- Zr6C5O in C2/m: r2SCAN mean C–neighbor distance (6 nearest neighbors) 2.338 Å